DFT results

When a Si-for-Hf substitution in o-HfO$_2$ (Pca2$_1$) (C1-symmetric defect with net charge -2) is calculated with PBEsol at r2SCAN's lattice, the minimum Si-O bond distance at the defect site is 1.776 angstrom.